Calculated properties

* Ga3NAs2 (100) surface in No. 119, 7.6-Å-thick slab: HSE03 (remark: doubtful: the step to a band edge, which was taken from another method's bands, may not hold here) work function 4.82 eV
* SiC in P63/mmc, (11-20) surface, 8.6 Å film: revPBE work function 5.04 eV; vs measured: SiC (6H, P63mc): work function 4.7 eV (300 K, n-type)
* HfSTe, Bi_Te in a sheet, with 25% bismuth: LDA (remark: doubtful) work function 5.11 eV
* C49 zirconium disilicide (001) surface, 9.2-Å-thick slab: LDA work function 4.54 eV; vs measured: ZrSi2 (Cmcm): work function 3.9 eV (approximate mid-value of reported values)
* TiVO4 (100) surface in No. 31, 5.8-Å-thick slab: PBE work function 4.66 eV
* Ru2Si (100) surface in No. 62, 7.9-Å-thick slab: PBEsol work function 4.54 eV
* WMoN2 in P-3m1, (10-10) surface, 7.3 Å film: LDA work function 4.72 eV
* FeB-type titanium monosilicide (100) surface, 16.3-Å-thick slab: LDA work function 3.22 eV